Within AMSET (r2SCAN's bands fitted to HSE06's, with spin-orbit coupling), AgRb5I4 [No. 139] is found to have a μ_h (p = 10¹⁹ cm⁻³, 300 K, AMSET) of 2 cm2/V·s.